Calculated properties

Crystal & Symmetry & Theory & Result \\
\hline
AlCuLa2Se5 & Cmc2_1 & r2SCAN & quadrupole coupling size (Al) 1.13 MHz; highest NQR line (Al) 0.335 MHz \\
Zn3Cu2Zr & P6/mmm & r2SCAN & quadrupole coupling size (Cu) 16.1 MHz; highest NQR line (Cu) 8.03 MHz; field gradient Vzz (Zn) -2.55 ×10²¹ V/m²; field gradient's asymmetry (Zn) 0.95; quadrupole coupling size (Zn) 7.53 MHz; highest NQR line (Zn) 2.01 MHz \\